## NaAuIn3Bi in Cmcm, No. 63, H interstitial (H_i)
r2SCAN meta-GGA results
binding energy of a single interstitial H atom: -0.53 eV
volume change on inserting one H atom: 15.8 Å³
net spin moment change of the simulation cell after inserting one hydrogen atom: 0.00 μ_B

## Mn3Fe2Ge3 in P63/mcm, interstitial H
r2SCAN meta-GGA results
binding energy of a single interstitial H atom: -0.23 eV
volume change on inserting one H atom: -1.1 Å³
net spin moment change of the simulation cell after inserting one hydrogen atom: -0.87 μ_B

## Nb2B3 in Cmcm, No. 63, H interstitial (H_i)
r2SCAN meta-GGA results
binding energy of a single interstitial H atom: -0.79 eV
volume change on inserting one H atom: 2.3 Å³
net spin moment change of the simulation cell after inserting one hydrogen atom: 0.00 μ_B

## Sn5Te6 in C2/m, No. 12, H interstitial (H_i)
r2SCAN meta-GGA results
binding energy of a single interstitial H atom: -0.49 eV
volume change on inserting one H atom: 16.3 Å³
net spin moment change of the simulation cell after inserting one hydrogen atom: 0.00 μ_B

## Sm5Pt2In in I4/mcm, No. 140, H interstitial (H_i)
r2SCAN meta-GGA results
remark: 4f moments left out
binding energy of a single interstitial H atom: 1.11 eV
volume change on inserting one H atom: 0.6 Å³
net spin moment change of the simulation cell after inserting one hydrogen atom: -1.27 μ_B

## pyrite-type nickel diarsenide, H interstitial (H_i)
DFT-LDA results
binding energy of a single interstitial H atom: -0.45 eV
volume change on inserting one H atom: 3.2 Å³
net spin moment change of the simulation cell after inserting one hydrogen atom: 0.00 μ_B

## Sc6Zr21C26 in Fm-3m, No. 225, H interstitial (H_i)
r2SCAN meta-GGA results
binding energy of a single interstitial H atom: 1.46 eV
volume change on inserting one H atom: -1.4 Å³
net spin moment change of the simulation cell after inserting one hydrogen atom: -0.95 μ_B

## Co11Ga in P4/mmm, No. 123, H interstitial (H_i)
r2SCAN meta-GGA results
binding energy of a single interstitial H atom: -0.30 eV
volume change on inserting one H atom: 2.0 Å³
net spin moment change of the simulation cell after inserting one hydrogen atom: -0.25 μ_B
drop in the cell's total magnetization with one H atom added: 0.25 μ_B